Simulation summary

formula  case  method  remark  isotropic hyperfine coupling constant of ¹⁷⁷Hf [MHz]  ¹⁷⁷Hf anisotropic hyperfine parameter b (A∥ = a + 2b) [MHz]
m-HfO2  complex formed by Nb at the Hf position and an interstitial F atom, charge -2, spin 1, about C1 symmetry, nucleus: Hf with 7 O at 2.07 to 2.23 Å, 3.47 Å from the atom with the most spin  PBEsol on HSE06 geometries  hardly checked against measurements for such a metal; the isotropic part lacks core polarization  7.38  0.26